First-principles data

1. NH2-terminated α-cristobalite SiO2(101) (4.9 NH2/nm²), loss peak (mostly the scissor of NH2 bonded to Si; the higher in wavenumber of 2 such) in the infrared difference spectrum (after less before, reacting groups only, field normal to the surface, 20 cm-1 line width) of the step N-H* + Hf(NEtMe)4 → N-Hf(NEtMe)3* + HNEtMe, 1.6 nm² cell: r²SCAN+rVV10 (remark: such values missed their lab check in r2SCAN+rVV10; one of several forms of this termination; the product may have lower forms) harm. freq. 1594 cm⁻¹